Calculated properties

Within HSE06, the (100) face of Ba2CdAsBi (space group Cmc21) (film thickness 4.7 Å) is found to have a surface energy γ of 0.52 J/m^2.

The (010) face of Bi3AsSe3 (space group P21/m) (film thickness 6.3 Å) was studied in HSE12s, where its calculated smallest direct gap equals 0.501 eV.

Within rev-vdW-DF2, HfZrTiSe6 (space group Cm) is found to have a density of states within about 0.4 eV of the Fermi energy of 0.249 states/eV per atom.

V substituting for Mn in MnI4 (space group P-1) (1 in 6) was studied in LDA (remark: doubtful: the moment doesn't fit the electron count, so bands are partly filled on this k-mesh), where its calculated occupied-unoccupied gap equals 0.000 eV.

The (010) face of ZnCaAs (space group C2/m) (film thickness 12.6 Å) was studied in PBEsol, where its surface energy γ equals 0.72 J/m^2.

A neutral Hf antisite on the Al site (site 2 of 4) in Al8HfSc3 (space group Cm) (36-atom simulation cell, with respect to the elemental phases) was studied in vdW-DF-cx (remark: doubtful: it includes the strain energy of another functional's geometry), where its formation energy equals 1.75 eV.

Se at the Te position (next to 1 Ag and 2 In) in In5AgTe8 (space group P-42m) (substitution level 1/16) was studied in PBEsol, where its substitution energy E_sub equals -0.27 eV.

A (001) film of PtPd3Ag2 (about 8 Å thick (on the ordered crystal's own axes), with Au for the outermost Ag) was studied in PBEsol, where its WF equals 5.27 eV.

ZnHg4Se2Te3 (space group R3m) was studied in PBEsol, where its minimum optical phonon frequency ω_min at the Γ point (imaginary modes negative) equals 16.87 cm-1.

A neutral missing Sb atom in Al8P3As4Sb (space group Pm) (64-atom simulation cell, with respect to the elemental phases) was studied in TM (remark: doubtful: it includes the strain energy of another functional's geometry), where its formation energy equals 2.53 eV.

Within r2SCAN, the (110) face of CrNaK2H6 (space group Fm-3m) (film thickness 8.5 Å) is found to have an electron affinity (EA) of 2.32 eV.

Within PBEsol, BeSiSb2 (space group I-42d) is found to have a K0 of 62 GPa.

Within PBEsol, a neutral B-on-P antisite (site 5 of 5) in AlB5P5As (space group Pm) (24-atom cell) is found to have a density of states within about 0.4 eV of the Fermi energy of 0.143 states/eV per atom.

Re at the Ge position (site 1 of 3) in triclinic CaGe2O5 (substitution level 1/8) was studied in evGW0@r²SCAN, where its calculated width of the largest electronic gap close to EF equals 3.087 eV and its calculated occupied-unoccupied gap equals 3.087 eV.

Within LDA, a Na substitutional (site 2 of 3) in open-framework silicon (Si24) (space group Cmcm) (substitution level 1/36) (remark: doubtful: it includes the strain energy of another functional's geometry) is found to have a substitution energy E_sub of 2.58 eV.

Within HSEsol, Mo at the Cu position in CuSrO2 (space group Cmcm) (substitution level 1/8) (remark: doubtful: the run may have ended in a false, metastable or unconverged electronic or spin state) is found to have a total magnetic moment per cell of 3 Bohr magnetons.

NiRu2Lu3 (space group P4/mmm) was studied in r2SCAN, where its cell length a equals 3.325 Å, its length of lattice vector c equals 9.756 Å, its crystal density equals 12.09 g/cc, its mean nearest-neighbour distance equals 2.840 Å and its mean bond length at the Lu site for 8-fold coordination equals 2.859 Å.

Within r²SCAN+D3(BJ)-ATM, a neutral C interstitial in MgZr3C2 (space group P63/mmc) (36-atom cell, from the pure elements) is found to have a formation energy of 0.02 eV.

Within HSE06, Ti substituting for Ta in LaLu2TaO7 (space group Cmcm) (1 in 4) (remark: doubtful: it includes the strain energy of another functional's geometry) is found to have a substitution energy E_sub of 2.96 eV.

Hg2Cd2S3Se (space group Pm) was studied in mBEEF, where its atomic volume equals 26.8 Å3/atom.

Within MACE-MPA-0 (machine-learned potential), SnAgGeSe4 (space group C2) is found to have an atomic volume of 29.1 Å3/atom.

Hf substituting for Ta (site 2 of 2) in Ta4TiC5 (space group R-3m) (1 in 16) was studied in r²SCAN+SOC, where its substitution energy E_sub equals -0.96 eV.

Ga at the In position (next to 1 In and 11 Pd) in In3Pd13 (space group Amm2) (substitution level 1/6) was studied in HSE06, where its density of states within about 0.4 eV of the Fermi energy equals 0.471 states/eV per atom.

Within LDA, CuPt7 (space group Fm-3m) is found to have a density of states within about 0.4 eV of the Fermi energy of 1.133 states/eV per atom.

Within PBEsol, CuMg2TeO6 (space group P1) is found to have a highest spin magnetic moment among all atomic sites of 0.609 Bohr magnetons.

Within HSEsol, the (010) face of In2Sc3Se6 (space group C2/m) (film thickness 17.3 Å) is found to have a WF of 5.22 eV.

A neutral missing Zn atom (site 1 of 2) in Zn2HgMg2Se5 (space group Cm) (calculated in a cell of 30 atoms) was studied in PBEsol (remark: doubtful), where its total magnetic moment per cell equals 0.168 Bohr magnetons and its highest spin magnetic moment among all atomic sites equals 0.028 Bohr magnetons.

C at the N position (site 2 of 3) in MoCa2N3 (space group P-1) (substitution level 1/18) was studied in HSE12s (remark: doubtful), where its calculated width of the largest electronic gap close to EF equals 1.132 eV.

Within PBEsol+DMFT, Nb at the Hf position in Ag2TiHf (space group P4mm) (substitution level 1/8) is found to have a maximum long-time d-shell magnetic moment in the paramagnetic phase of 0.136 Bohr magnetons and a maximum equal-time d-shell moment of 1.809 Bohr magnetons.

ZnNiHfMg (space group F-43m) was studied in r2SCAN, where its cell length a equals 6.310 Å.

Co substituting for Ti in rock-salt TiC (space group Fm-3m) (1 in 16) was studied in r2SCAN, where its substitution energy E_sub equals 4.55 eV.

Within r2SCAN, Ag substituting for Sb (3-fold site) in Sb4Te3 (space group R-3m) (1 in 16) is found to have a calculated occupied-unoccupied gap of 0.000 eV.